DFT results

According to PET-OMat-S (machine-learned potential), AgCoBa₂N (#123) has a K_0 of 56 GPa.
At the PET-OMat-S (machine-learned potential) level, MoTiHf₂N₂ (#38) shows a K_0 of 213 GPa.
At the PET-OMat-S (machine-learned potential) level, AlCdPd₂Sr (#119) shows a K_0 of 67 GPa.
At the PET-OMat-S (machine-learned potential) level, Al₁₂V (#204) shows a K_0 of 79 GPa.
At the r2SCAN level, Pd₂HfO₆ (#162) shows a K_0 of 227 GPa.
According to r2SCAN, PdHgIn4 (P4/mmm) has a K_0 of 58 GPa.
At the SevenNet-0 (machine-learned potential) level, IrAl₃Mo₁₂ (#202) shows a K_0 of 235 GPa.
At the MACE-MPA-0 (machine-learned potential) level, PtZnRh₆ (#65) shows a K_0 of 246 GPa.
At the SevenNet-l3i5 (machine-learned potential) level, TaSiSe₂ (#194) shows a K_0 of 57 GPa.
According to EAM (force field), Pd₁₅Pt (#187) has a K_0 of 193 GPa.
At the r2SCAN level, HfCuLa₃S₇ (#173) (remark: doubtful: it relaxed to a cell whose proportions differ from the given one's by over 8%) shows a K_0 of 56 GPa.
At the PBEsol level, La₂MgSrO₅ (#71) shows a K_0 of 114 GPa.
At the PBEsol level, Ni7Ga (I4/mmm) shows a K_0 of 220 GPa.
According to PET-OMAD-S (machine-learned potential), Hg₃BeS₄ (#160) has a K_0 of 61 GPa.
According to r2SCAN, Ta3TiC2Ge2 (P3m1) has a K_0 of 205 GPa.
At the PBEsol level, La2CdZnBi2O2 (P-4m2) shows a K_0 of 61 GPa.